* O on N's site with added H near the interface of pseudomorphic Al0.25Ga0.75N on GaN(0001), 4.2 Å into the GaN from interface 1, the Ga face, (0001), of GaN against Al0.25Ga0.75N: r2SCAN (remark: one site in one model; one charge is only metastable; the passivant doesn't stay bonded at the defect; the same calculation in HSE06 missed its lab check) thermodynamic charge-state transition energy (+2/+1) from the valence band top of GaN 2.63 eV
* O-decorated V_N near the interface between HfO2 and GaN(0001), 1.5 Å into the GaN from its (0001) gallium-face interface with HfO2 (interface 1): HISS (remark: one site in one model; a metastable level in HSE06; the same calculation in HSE06 missed its lab check) thermodynamic charge-state transition energy (+1/0) from the valence band top of GaN 3.89 eV
* an O vacancy with added 2 H near the interface of SiO2 on GaN(1-100), 0.7 Å into the amorphous SiO2 from interface 1: TASK (remark: one site in one model; one charge is only metastable; includes a wider rearrangement of the stack; the same calculation in HSE06 missed its lab check) thermodynamic charge-state transition energy (+2/+1) from the valence band top of GaN 3.34 eV
* C on Ga's site with added H near the interface of Al2O3 on GaN(0001), 3.3 Å into the GaN from interface 1, the Ga face, (0001), of GaN against Al2O3: r2SCAN (remark: one site in one model; the passivant doesn't stay bonded at the defect; the same calculation in HSE06 missed its lab check) thermodynamic charge-state transition energy (+2/0) from the valence band top of GaN 1.62 eV
* C on Ga's site with added H near the interface of Si3N4 on the polar faces of GaN, 5.7 Å into the GaN from its (0001) gallium-face interface with Si3N4 (interface 1): HISS (remark: one site in one model; a metastable level in HSE06; the passivant doesn't stay bonded at the defect; the same calculation in HSE06 missed its lab check) thermodynamic charge-state transition energy (+2/+1) from the valence band top of GaN 2.81 eV, thermodynamic charge-state transition energy (+1/0) from the valence band top of GaN 2.52 eV